crystal, space group, case, theory, volume [Å³ per atom]
Mn0.25V0.75O2, Pnma, random substitutional alloy, r2SCAN+U, 10.7
MnBaAsF, P4/nmm, -, r2SCAN, 21.9
D011 nickel trialuminide, -, -, r2SCAN, 14.3
Pd2Mg, Pnma, -, r2SCAN, 15.3